{"formula": "a Si vacancy with added H near the interface of amorphous SiO2 on amorphous InGaZnO4", "case": "1.8 Å into the amorphous SiO2 from interface 1", "xc": "TASK", "remark": "one site in one model; shallow levels aren't counted; the passivant doesn't stay bonded at the defect; the defect moves or rebonds away from this site; includes a wider rearrangement of the stack", "stable charge with the Fermi level at the VBM of amorphous InGaZnO4 [e]": 1, "stable charge with the Fermi level at the CBM of amorphous InGaZnO4 [e]": -3}
{"formula": "interstitial O near the a-Al2O3/a-InGaZnO4 interface", "case": "in the amorphous InGaZnO4 layer, 3.0 Å away from interface 2, 0 state bound to 1 In + 1 O + 1 Zn, -2 state to 1 Al + 2 In + 1 Zn", "xc": "r2SCAN", "remark": "one site in one model; shallow levels aren't counted; includes a wider rearrangement of the stack; its depth differs with its charge", "stable charge with the Fermi level at the VBM of amorphous InGaZnO4 [e]": 0.00, "stable charge with the Fermi level at the CBM of amorphous InGaZnO4 [e]": -2}
{"formula": "V_O with added S near the a-HfO2/a-InGaZnO4 interface", "case": "a-HfO2 side of interface 1, d = 0.0 Å", "xc": "TASK", "remark": "one site in one model; shallow levels aren't counted; the defect moves or rebonds away from this site; includes a wider rearrangement of the stack; a more oxidized form may be more stable", "stable charge with the Fermi level at the VBM of amorphous InGaZnO4 [e]": 6, "stable charge with the Fermi level at the CBM of amorphous InGaZnO4 [e]": 0.00}